First-principles data

compound, system, method, remark, quadrupole coupling C_Q of ¹⁷O [MHz]
InGaZnO4 in the amorphous state, "O atom (bonded to 1 In, 1 Ga and 1 Zn; to 2 In, 1 Ga and 1 Zn without the defect; 2.68 Å from the defect) at interstitial H (charge -1; as a hydroxyl; nearest metals In at 2.5 Å, Ga at 2.6 Å, Ga at 2.7 Å, In at 2.8 Å and Ga at 2.9 Å)", LAK on r²SCAN geometries, "such values missed their lab check; a learned potential made the glass; metals trap two of the electrons, and in HSE06 such forms are almost never as stable as charge +1", 3.44
a-InGaZnO (In:Ga:Zn = 2:1:3), "O atom (bonded to 2 In and 2 Zn; 2.90 Å from the defect) at interstitial H (charge +1; as a hydroxyl; nearest metals Zn at 2.3 Å, In at 2.3 Å, Zn at 2.4 Å, Ga at 2.7 Å and Zn at 3.0 Å)", LAK on r²SCAN geometries, such values missed their lab check; a learned potential made the glass, 1.78